Crystal, Symmetry, Functional, Remark, Result
O₇Ru₂Zr, P2₁/c, r2SCAN+rVV10, -, calculated energy gap 0.1 eV
O₅RuSr₂, Pnma, DFT-r2SCAN, -, enthalpy of formation -2.1 eV per atom
Ga2TeF4, C2/c, r2SCAN+rVV10, -, mean atomic volume 16 Å³ per atom
Ge₃LaSc₂, P2₁, DFT-r2SCAN, -, enthalpy of formation -0.8 eV per atom
Cu₃Li₂O₄, C2/m, r2SCAN+U, -, energy gain ΔE of the spin-spiral (SS) state vs. the lowest collinear state 0.9 meV per magnetic atom; spin-spiral rotation angle per unit length 182 ° per nm; real-space periodicity of the spiral magnetic order 20 angstrom; angle away from parallel or antiparallel alignment for the spiral's nearest rotating spins 52 °
Fe3Rh4, C2/m, DFT-r2SCAN, -, mean atomic volume 14 Å³ per atom
Mo₂O₅Zn, P3m1, r2SCAN+U, -, density 6.35 g/cm^3; E_compound − E_competing phases 110 meV atom⁻¹
CaF₁₁In₄Na₁₅O₉, Pm, DFT-HSE06, -, calculated energy gap 1.7 eV
O₅ScYZr, P31m, DFT-r2SCAN, -, density 5.01 g/cm^3; E_compound − E_competing phases 10 meV atom⁻¹; E_coh 7.34 eV per atom
MnGaSi, Cmmm, DFT-r2SCAN, -, net magnetic moment μ 0.0 μB/atom
Fe₃IrO₆(101̄1) slab, R3̄, DFT-r2SCAN, may be polar, surface energy γ 1.4 J/m²
Si₅Sr₃Tm₂, P2₁/m, "PET-OMat, harmonic, on a structure that the potential relaxed and DFT didn't", -, "lowest Γ-point optical phonon frequency from a machine-learned potential (negative if imaginary) -10 cm⁻¹; MLIP highest zone-center phonon frequency without the non-analytical correction 387 cm⁻¹; phonon ω_min over cell-doubling q (ML potential, < 0 if imaginary) -10 cm⁻¹; maximum phonon frequency (machine-learning potential) 387 cm⁻¹"